First-principles data

| Formula | Symmetry | Case | Theory | Remark | Result |
|---|---|---|---|---|---|
| atomic I adsorbed on Ru(0001) precovered with 5.9 CH3 per nm² | - | 1.02 nm² cell | rev-vdW-DF2 | this method missed its lab check on clean surfaces | adsorption energy (negative if bound) -3.42 eV; change in adsorption energy from the clean surface (positive if weaker) 0.28 eV |
| trimolybdenum silicide (Mo3Si) | Pm-3n | unsupported 1.12-nm-thick nanosheet with (110) faces, made, 13 atomic layers, both faces Si-terminated, 300 K, current along [1-10] | r²SCAN | not checked against measurements | ballistic conductance per width (Fermi level shifted by -0.2 eV) 5.25 G₀/nm; ballistic conductance per width (Fermi level shifted by -0.1 eV) 5.84 G₀/nm; ballistic conductance per width (Fermi level shifted by +0.1 eV) 6.01 G₀/nm; ballistic conductance per width (Fermi level shifted by +0.2 eV) 6.59 G₀/nm |
| α-quartz SiO2(0001) slab terminated with 9.7 fluorine atoms per nm² | - | etch step (*O)SiF3 + CH3F(g) → *OCH3 + SiF4(g) (CH3F breaking the last Si-O back bond; once the site has reacted with 1 HF), 1.44 nm² cell | HSE06-D3(BJ)//r2SCAN+rVV10 | one edge is a state of the slab's back | calculated gap of the thin slab with its surface states (before the step) 7.74 eV; highest occupied level of the slab (before the step, relative to vacuum) -10.19 eV; lowest unoccupied level of the slab (before the step, relative to vacuum) -2.46 eV |
| amorphous In-Ga oxide (In:Ga = 1:5) | - | O atom (bonded to 3 Ga at 1.85 to 1.89 Å), defect-free, quenched sample 6 | HSE06 on r2SCAN geometries | such values missed their lab check; a learned potential made the glass | quadrupole coupling C_Q of ¹⁷O 6.75 MHz |
| bare Si(001)-2×1 | - | band of the wag of SiH2 bonded to C and Ge (mixed with the rock of CH3 bonded to Si; Si-C stretch of CH3 bonded to Si; one mode per cell) at the reacting site after the step SiH3CH3(g) → SiH2CH3* + H* (at neighbouring atoms of two dimers in one row (bare Ge and bare Ge)), 2.4 nm² cell | r2SCAN+rVV10 | the product may have lower forms | harmonic wavenumber 667 cm-1; harmonic wavenumber with D in place of H 491 cm-1 |
| α-alumina | R-3c | (Ca_Al–Mg_Al) defect complex, in its lowest form at each charge | DD-r2SCAN | not checked against measurements | lowest principal value of the elastic dipole (positive if it expands the crystal) (charge 0) 25.1 eV; middle principal value of the elastic dipole (positive if it expands the crystal) (charge 0) 28.4 eV; highest principal value of the elastic dipole (positive if it expands the crystal) (charge 0) 37.8 eV |
| aluminum phosphide (AlP) | F-43m | in tension along [110], other stresses relaxed | r²SCAN | - | true tensile stress (at 15% tensile strain) 14.8 GPa; true tensile stress (at 17.5% tensile strain) 16.2 GPa; true tensile stress (at 20% tensile strain) 17.4 GPa; true tensile stress (at 22.5% tensile strain) 18.2 GPa; true tensile stress (at 25% tensile strain) 18.8 GPa; true tensile stress (at 27.5% tensile strain) 19.0 GPa |
| hexagonal lanthanum oxide | - | Co_i | r²SCAN | this charge state isn't settled | Bader charge of the Co atom (defect charge +5) 1.56 e; Bader charge of the Co atom (defect charge +4) 1.60 e; Bader charge of the Co atom (defect charge -3) -0.54 e |
| a-In-Ga-O (cation ratio In:Ga = 2:1) | - | O atom (bonded to 2 In and 1 Ga; 3.03 Å from the defect) at interstitial H (charge +1; as a hydroxyl; nearest metals Ga at 2.4 Å, In at 2.6 Å, Ga at 2.8 Å, Ga at 2.9 Å and In at 3.0 Å) | HSE06 on r2SCAN geometries | such values missed their lab check; a learned potential made the glass | quadrupole coupling C_Q of ¹⁷O 5.59 MHz |
| C_i near the interface of nitrided SiO2 with polar-face 4H-SiC | - | 0.6 Å into the amorphous SiO2 from interface 2, the C face, (000-1), of 4H-SiC against nitrided SiO2, bonded to 1 C + 1 O at charge +2, bonded to 1 C + 1 O + 1 Si at charge -2 | HSE06 | one site in one model; one charge is only metastable; includes a wider rearrangement of the stack; this method missed its lab check | transition level above valence band of 4H-SiC (+1/0) -0.02 eV; transition level below conduction band of 4H-SiC (+1/0) 3.15 eV; transition level above valence band of amorphous SiO2 (+1/0) 2.26 eV; transition level below conduction band of amorphous SiO2 (+1/0) 5.22 eV |
| bare Ag(111) | - | Cl atom (in Cl4Mo; bonded to Mo, and to Ag of the surface; one of 3 alike) of the adsorbed product of the step MoCl5 → MoCl4* + Cl*, coverage 0.87 per nm² | RPBE ΔSCF on r2SCAN+rVV10 geometries | not checked against measurements; may be in another magnetic state; the product may have lower forms | core-level Cl 2p3/2 binding-energy shift (relative to Cl bonded to H in gaseous HCl, after adding the adsorbate-free surface's work function) -6.08 eV |
| magnesium oxide (MgO) | - | Bi_Mg, charge +3 | HSE06 | - | distance from Bi to O (the 6 nearest O) 2.07 Å; stretching force constant between Bi and O (the 6 nearest O) 12.2 eV/Å² |
| hcp cobalt | P6_3/mmc | (Pt_Co–V_Co) defect complex, in the lowest form on its migration path | GGA-PBEsol | - | local moment on the solute 0.4 μB; change in the total moment from the defect -2.2 μB |
| the reaction O2* → 2 O* on Ir(111) precovered with 1.9 (Cp) per nm² | - | 1.61 nm² cell | harmonic transition-state theory on r2SCAN+rVV10//rev-vdW-DF2 | the same calculation in rev-vdW-DF2 missed its lab check on clean surfaces' barriers; the layer has a lower arrangement that the search missed; any barrier to entering the layer is left out | log10 of the reaction probability per collision from the gas (300 °C, if the layer doesn't block it) 0.0 |
| a-MgAl2O4 | - | reaction Al-O + HF → Al-F + H-O of one molecule with one Al-O bond, at one 1.77 Å bond picked as typical, with the attacked Al bonded to 4 O, and the leaving O to 1 Al and 3 Mg at angles of 104°, 115° and 128° to the bond, in the product | r2SCAN+rVV10 | a learned potential made the glass; other bonds change too; the molecule falls apart with no barrier; the attacked bond doesn't fully break | distance from the attacked Al to the leaving O 1.91 Å; distance from the attacked Al to the molecule's F 2.14 Å; distance from the molecule's F to the transferred H 1.93 Å; distance from the leaving O to the transferred H 0.97 Å |
| a free-standing (011) film of 8 cation layers cut from polar orthorhombic (Pca21) HfO2 | - | polar axis c, with 1 × (O replaced by NH) on each face per 37 Å² cell | one-shot HSE06 on r2SCAN+rVV10 orbitals and geometries | not checked against measurements; the bare film is only metastable; it may have no barrier to the lower form; sensitive to the arrangement of H; only metastable | change in ionisation energy from the bare film (from the bulk band edge, mean of both faces) -0.16 eV |
| polar orthorhombic (Pca21) Hf0.5Zr0.5O2 with Sr on 3.12% of the cation sites and compensating vacancies on 1.56% of the O sites | - | (111) film at +2% biaxial strain, one quasi-random Zr16Hf15SrO63 cell, uniform polarization reversal through the tetragonal structure | r²SCAN | the same calculation in r2SCAN+rVV10 missed its lab check; the tetragonal structure is no minimum here, so the path may pass by others; real films switch at far lower fields | intrinsic coercive field from the path's steepest slope (forward) 8.4 MV/cm; intrinsic coercive field from the path's steepest slope (backward) 3.7 MV/cm |
| bare amorphous InGaZnO4 | - | band of the Ga-C stretch of CH3 bonded to Ga (one mode per cell) at the reacting site before the step AlMe2* → AlMe* + Me* (earlier: AlMe3 monomer dissociates at its bond to Me), 1.2 nm² cell | rev-vdW-DF2 | one small patch, and a learned potential made the glass | mean length of the stretching bonds 1.953 Å |
| interstitial Rh in OH-containing a-SiO2 at one OH group per six Si | - | charge +1, Fermi level at mid-gap, mean over cells' lowest sites | PBEsol on r2SCAN geometries | not checked against measurements; the glass is a bond-switching model | solution energy (against bulk Rh) 4.31 eV; solution energy (against a free Rh atom) -2.36 eV |
| polar orthorhombic (Pca21) HfO2 with Y on 6.25% of the cation sites and compensating vacancies on 1.56% of the O sites | - | clamped to the polar phase's (111) plane at 0% biaxial strain, in its own lowest orientation, one quasi-random Hf30Y2O63 cell | LDA | not checked against measurements | shortest edge of the pseudocubic cell 4.994 Å; middle edge of the pseudocubic cell 5.033 Å; longest edge of the pseudocubic cell 5.189 Å |
| CH3 on acac-precovered Mo(321) (1.8 acac/nm²) | - | 1.67 nm² cell, acac: acetylacetonate | r2SCAN+rVV10//rev-vdW-DF2 | the same calculation in rev-vdW-DF2 missed its lab check on clean surfaces; the layer has a lower arrangement that the search missed; the clean surface's cell may differ in width | change in adsorption energy from the clean surface (positive if weaker) 0.03 eV |
| gas-phase dissociative ionization e⁻ + Ti(OMe)3(OSiMe3) → Ti(OMe)2(OSiMe3)⁺ + OCH3 + 2 e⁻ | - | - | ωB97M-V//ωB97X-D3(BJ) | not checked against measurements | thermochemical threshold energy at 0 K 10.59 eV |
| a-Ta3N5 | - | one Ar atom, at one cell's bottleneck, in a ring of 5 Ta and 5 N atoms, centred 1.58 Å from the nearest atom of the undisturbed glass, closest contact Ar to N 2.49 Å | rev-vdW-DF2 on r2SCAN+rVV10 geometries | not checked against measurements; a learned potential made the glass; bonds of the glass change; a lower path may be missing | barrier to permeation (highest point of the easiest path through the glass, relative to the free gas) 6.58 eV; barrier to diffusion (highest point of the easiest path through the glass, relative to the lowest site) 5.47 eV |
| Os | P63/mmc | free-standing 0.65 nm thick (0001) film, 3 atomic layers, with 7.7 N atoms/nm² adsorbed in an ordered layer on the top face | PBEsol on rescaled r2SCAN geometries | - | density of states at the Fermi level (per atom of the conductor) 0.881 states/(eV atom) |
| β-gallium oxide | C2/m | (Hf_Ga–N_O) defect complex, charge 0, on the O site with 4 Ga at 1.87 to 2.07 Å and the Ga site with 6 O at 1.94 to 2.07 Å, atom: Ga with 5 O at 1.93 to 2.26 Å and 1 N at 1.95 Å, 1.9 Å from the defect | r2SCAN ΔSCF | such values missed their lab check, which had only other elements | core-level Ga 2p binding-energy shift (relative to the same site in the perfect crystal) -0.31 eV; core-level Ga 2p binding-energy shift (relative to the mean over Ga's sites in the perfect crystal) -0.36 eV; initial-state part of the Ga 2p shift (relative to the same site in the perfect crystal) -0.18 eV; final-state (screening) part of the Ga 2p shift (relative to the same site in the perfect crystal) -0.13 eV |
| niobium (Nb) | Im-3m | vacancy-mediated K diffusion, on Nb's site, paired with a vacancy of Nb | RPBE on r2SCAN geometries | the same calculation in r2SCAN missed its lab check on differences between solutes | activation energy of diffusion with equilibrium vacancies 2.49 eV; activation energy of diffusion at a fixed vacancy concentration -0.12 eV |
| gallium nitride (GaN) | - | (Fe_Ga–S_N) defect complex, charge +1, spin 5/2, about C3v symmetry, nucleus: Ga with 4 N at 1.93 to 1.96 Å, 2.92 Å from the atom with the most spin, mean of 3 alike | r2SCAN on HSE06 geometries | the sign means little, as η is near 1 | quadrupole coupling eQVzz/h of ⁶⁹Ga -9.89 MHz |
| titanium disilicide (TiSi2) | Cmcm | Mg_Si, the lowest of the inequivalent sites | optB86b-vdW on r2SCAN geometries | not checked against measurements | solution energy (against bulk Mg and bulk Si) 0.74 eV |
| rutile tin dioxide | P4_2/mnm | Ca_Sn, charge -1, spin 1/2, about Cs symmetry, nucleus: Sn with 6 O at 1.99 to 2.08 Å, 4.77 Å from the atom with the most spin | DD-PBE0 on HSE06 geometries | the isotropic part lacks core polarization | isotropic ¹¹⁹Sn hyperfine coupling a 12.8 MHz; axial ¹¹⁹Sn hyperfine coupling b (A∥ = a + 2b) 0.25 MHz |
| a-La2Si2O7 | - | reaction Si-O + HCl → Si-Cl + H-O of one molecule with one Si-O bond, lowest found in a search over such bonds | PBE0-D3(BJ) on r2SCAN+rVV10 geometries | the same calculation in r2SCAN+rVV10 missed its lab check on reaction energies; a learned potential made the glass; the search is unsure in glasses with a metal; includes a lasting rearrangement of the glass | reaction energy (from the free gas and the empty glass, negative if favourable) -0.09 eV |
| AlCl3* → AlCl2* + Cl* over Al-terminated Al3Ti(110) in the presence of 3.6 CH3CH(CH3)O per nm² | - | 1.4 nm² cell | harmonic transition-state theory on r2SCAN+rVV10//rev-vdW-DF2 | the same calculation in rev-vdW-DF2 missed its lab check on clean surfaces' barriers; the layer rearranges into a higher form than its reference, and a lower one may exist; an adsorbed state may be short-lived; no saddle was found on the path; may be too fast, as any rise to the separated fragments isn't counted | log10 of the forward rate constant in s⁻¹ (200 °C) 10.6; log10 of the forward rate constant in s⁻¹ (300 °C) 11.0; log10 of the forward rate constant in s⁻¹ (400 °C) 11.4 |
| surface reaction SiH3CH3(a) → SiH2CH3(a) + H(a) on the Si termination of CoSi2(111) in the presence of 16.1 preadsorbed Si atoms per nm² | - | 1.12 nm² cell | harmonic transition-state theory on r2SCAN+rVV10//rev-vdW-DF2 | the same calculation in rev-vdW-DF2 missed its lab check on clean surfaces' barriers | log10 of the forward rate constant in s⁻¹ (200 °C) 6.9; log10 of the forward rate constant in s⁻¹ (300 °C) 7.7; log10 of the forward rate constant in s⁻¹ (400 °C) 8.3; log10 of the backward rate constant in s⁻¹ (300 °C, per site at unit coverages) -1.2; log10 of the reaction probability per collision from the gas (300 °C) -4.8 |